Calculated properties

Task: estimate the VASP (PBEsol) result for strained Si:As (N_As = 9×10¹⁴ cm⁻³, ε = +0.36%).
Answer: impurity binding energy 33.5 meV, root mean square (RMS) radius 3.34 nm and temperature of free-carrier freeze-out 60.2 K

Q: What does VASP (r²SCAN) give for GaP (dopant: Mg, dopant density: 1.2×10¹⁵/cm³, applied strain: +0.52%)?
A: The impurity binding energy is 45.3 meV and the root mean square (RMS) radius is 2.47 nm.